LDA predicts that wurtzite Al0.75Sc0.25N with Mg on 4.17% of the cation sites and Zr on 4.17% of the cation sites (stress-free, one quasi-random Al32Sc12Zr2Mg2N48 cell) has a longitudinal bulk acoustic wave velocity along the c axis, open circuit of 8.61 km s⁻¹.

r²SCAN predicts that hafnium-doped wurtzite AlN (12.5% of the cation sites) with 4.17% compensating cation vacancies (stress-free, Al$_{40}$Hf$_6$N$_{48}$ SQS supercell, one configuration) has a longitudinal bulk acoustic wave velocity along the c axis, open circuit of 8.33 km s⁻¹.

r²SCAN gives wurtzite AlN doped with B (8.33% of all cation sites), with the dopants filling adjacent c-planes in sequence (no external stress, supercell composition Al$_{44}$B$_4$N$_{48}$) a longitudinal bulk acoustic wave velocity along the c axis, open circuit of 11.34 km s⁻¹.

HSE06 predicts that GaN (wurtzite), Zn content 25% and Mo content 8.33% of cation sites (stress-free, Ga$_{32}$Zn$_{12}$Mo$_4$N$_{48}$ SQS supercell, one configuration) (remark: not checked against measurements) has a longitudinal bulk acoustic wave velocity along the c axis, open circuit of 7.28 km s⁻¹.

LDA predicts that wurtzite AlN with Mg on 25% of the cation sites and W on 8.33% of the cation sites (stress-free, one quasi-random Al32Mg12W4N48 cell) (remark: the gap is narrow, which makes responses unsure) has a longitudinal bulk acoustic wave velocity along the c axis, open circuit of 8.20 km s⁻¹.

r2SCAN+rVV10 gives Sc-doped wurtzite AlN with Sc on 45.8% of cation sites (stress-free, Al$_{26}$Sc$_{22}$N$_{48}$ SQS supercell, one configuration) a longitudinal bulk acoustic wave velocity along the c axis, open circuit of 8.03 km s⁻¹.

LDA gives In-doped wurtzite Al$_{0.67}$Sc$_{0.33}$N with In on 4.17% of cation sites (stress-free, Al$_{30}$Sc$_{16}$In$_2$N$_{48}$ SQS supercell, one configuration) a longitudinal bulk acoustic wave velocity along the c axis, open circuit of 8.24 km s⁻¹.

LDA predicts that wurtzite AlN with Er on 33.3% of the cation sites (stress-free, one quasi-random Al32Er16N48 cell) has a longitudinal bulk acoustic wave velocity along the c axis, open circuit of 6.63 km s⁻¹.